* MgHfZnGa (space group Pmmm), on the lattice of MgTiZnGa: DFT-PBEsol lowest ω_opt(Γ) (< 0 if imaginary) 133.8 cm^-1
* TiMg6O8 (space group Fm-3m), +0.75% [001] uniaxial strain: DFT-PBEsol strain energy Es 0.313 meV/atom, tension-positive uniaxial stress 1.500 GPa
* antimony(III) telluride (space group P-3m1): HSE06+D3 lattice parameter a 4.242 angstrom, unit-cell parameter c 10.62 angstrom, crystal density 6.288 g/cc, mean nearest-neighbor separation 3.009 angstrom [expt.: Sb2Te3 (R-3m): density 6.52 g/cm³]
* AlOsCl6 (space group R-3m), constrained to the OsTlCl6 lattice: DFT-PBEsol net magnetization 0.1 μB per atom
* antifluorite dimagnesium carbide, +2.25% (110) biaxial strain, out-of-plane dimension fixed: B3LYP computed lowest direct bandgap 2.492 eV
* BiAgLiNa (space group F-43m), constrained to the NaLiAgSb lattice: PET-MAD-S 1.6 (machine-learned potential) (remark: without LO-TO splitting) highest phonon wavenumber at q = 0 (without LO–TO splitting) 259 cm^-1
* TiZr2HfN4 (space group Cmmm): HISS density of states N(E) averaged over approximately EF ± 0.2 eV 0.262 states/eV per atom
* W2MoTa (space group Fm-3m), constrained to the TaNbW2 lattice: DFT-HSE06 density of states N(E) averaged over approximately EF ± 0.2 eV 0.305 states/eV per atom, Fermi velocity averaged over the Fermi surface 9.043 10⁵ m/s